[r²SCAN+rVV10] KAgThS₃ (space group Cmcm): ⟨q_Bader⟩(K) = 0.84 e, ⟨q_Bader⟩(Ag) = 0.24 e, ⟨q_Bader⟩(Th) = 2.33 e, ⟨q_Bader⟩(S) = -1.14 e
[r²SCAN+rVV10] CuAuGa₂Te₄ (space group I4̄): ⟨q_Bader⟩(Cu) = 0.22 e, ⟨q_Bader⟩(Au) = -0.27 e, ⟨q_Bader⟩(Ga) = 0.68 e, ⟨q_Bader⟩(Te) = -0.33 e
[r²SCAN+rVV10] TlIn₅Br₆ (space group C2/m): ⟨q_Bader⟩(Tl) = 0.66 e, ⟨q_Bader⟩(In) = 0.72 e, ⟨q_Bader⟩(Br) = -0.71 e
[r²SCAN+rVV10] CdPuCl₆ (space group C2/m): ⟨q_Bader⟩(Cd) = 1.24 e, ⟨q_Bader⟩(Pu) = 2.27 e, ⟨q_Bader⟩(Cl) = -0.59 e
[r²SCAN+rVV10] BaZr4S8 (space group R-3m): ⟨q_Bader⟩(Ba) = 1.55 e, ⟨q_Bader⟩(Zr) = 2.07 e, ⟨q_Bader⟩(S) = -1.23 e
[r²SCAN] Sc2Hf2BiSb (space group I4mm): ⟨q_Bader⟩(Sc) = 1.42 e, ⟨q_Bader⟩(Hf) = 0.46 e, ⟨q_Bader⟩(Bi) = -1.81 e, ⟨q_Bader⟩(Sb) = -1.94 e
[r²SCAN] Ba₂Mg₆ZnGa (space group R3̄m): ⟨q_Bader⟩(Ba) = 1.07 e, ⟨q_Bader⟩(Mg) = 0.95 e, ⟨q_Bader⟩(Zn) = -3.90 e, ⟨q_Bader⟩(Ga) = -3.94 e
[r²SCAN+rVV10] Y2InSe (space group Cmcm): ⟨q_Bader⟩(Y) = 1.61 e, ⟨q_Bader⟩(In) = -1.59 e, ⟨q_Bader⟩(Se) = -1.62 e
[r²SCAN] Ni₂CoS₄ (space group Imma): ⟨q_Bader⟩(Ni) = 0.63 e, ⟨q_Bader⟩(Co) = 0.77 e, ⟨q_Bader⟩(S) = -0.51 e
[r²SCAN] Cs₃TeF₈ (space group I4̄2m): ⟨q_Bader⟩(Cs) = 0.93 e, ⟨q_Bader⟩(Te) = 3.15 e, ⟨q_Bader⟩(F) = -0.74 e
[r²SCAN] Ce₂PmSm₃N₆ (space group C2/m): ⟨q_Bader⟩(Ce) = 1.84 e, ⟨q_Bader⟩(Pm) = 1.79 e, ⟨q_Bader⟩(Sm) = 1.80 e, ⟨q_Bader⟩(N) = -1.81 e
[r²SCAN] VPd₂Au₅ (space group Pbam): ⟨q_Bader⟩(V) = 1.31 e, ⟨q_Bader⟩(Pd) = -0.07 e, ⟨q_Bader⟩(Au) = -0.23 e
[r²SCAN] monoclinic BaCO₃: ⟨q_Bader⟩(Ba) = 1.69 e, ⟨q_Bader⟩(C) = 2.33 e, ⟨q_Bader⟩(O) = -1.34 e
[r²SCAN+rVV10] GaH2P3O10·2H2O (space group P2/c): ⟨q_Bader⟩(Ga) = 2.14 e, ⟨q_Bader⟩(H) = 0.65 e, ⟨q_Bader⟩(P) = 3.90 e, ⟨q_Bader⟩(O) = -1.48 e
[r²SCAN+rVV10] ReI3 (space group P21/m): ⟨q_Bader⟩(Re) = 0.68 e, ⟨q_Bader⟩(I) = -0.23 e
[r²SCAN] U₂Pt₂In (space group P4/mbm): ⟨q_Bader⟩(U) = 1.58 e, ⟨q_Bader⟩(Pt) = -1.50 e, ⟨q_Bader⟩(In) = -0.15 e
[r²SCAN+U+rVV10] KMgCo₂Cl₈ (space group P1̄): ⟨q_Bader⟩(K) = 0.90 e, ⟨q_Bader⟩(Mg) = 1.74 e, ⟨q_Bader⟩(Co) = 1.29 e, ⟨q_Bader⟩(Cl) = -0.65 e
[r²SCAN+rVV10] Rb₄TlO₃ (space group Cc): ⟨q_Bader⟩(Rb) = 0.79 e, ⟨q_Bader⟩(Tl) = 0.68 e, ⟨q_Bader⟩(O) = -1.27 e
[r²SCAN+U] KAg₂NpBr₈ (space group P1̄): ⟨q_Bader⟩(K) = 0.89 e, ⟨q_Bader⟩(Ag) = 0.58 e, ⟨q_Bader⟩(Np) = 2.17 e, ⟨q_Bader⟩(Br) = -0.53 e
[r²SCAN] PdPt2Ge4 (space group C2/m): ⟨q_Bader⟩(Pd) = -0.39 e, ⟨q_Bader⟩(Pt) = -0.78 e, ⟨q_Bader⟩(Ge) = 0.49 e
[r²SCAN] Sc6Mg5Ga (space group Cmmm): ⟨q_Bader⟩(Sc) = 1.02 e, ⟨q_Bader⟩(Ga) = -2.76 e
[r²SCAN+U] CsLiPuBr₆ (space group P3̄1c): ⟨q_Bader⟩(Cs) = 0.89 e, ⟨q_Bader⟩(Li) = 0.92 e, ⟨q_Bader⟩(Pu) = 2.12 e, ⟨q_Bader⟩(Br) = -0.66 e
[r²SCAN] ScMgNiPt (space group F4̄3m): ⟨q_Bader⟩(Sc) = 1.61 e, ⟨q_Bader⟩(Mg) = 1.59 e, ⟨q_Bader⟩(Ni) = -0.93 e, ⟨q_Bader⟩(Pt) = -2.27 e
[r²SCAN+U] Rb₃Ag₂FeF₉ (space group P3̄m1): ⟨q_Bader⟩(Rb) = 0.91 e, ⟨q_Bader⟩(Ag) = 1.02 e, ⟨q_Bader⟩(Fe) = 2.11 e, ⟨q_Bader⟩(F) = -0.77 e